Formula; Space group; Case; Method; V/N [Å³ per atom]
In2SnTeO8; Cmmm; under 4 GPa pressure; rev-vdW-DF2; 12.4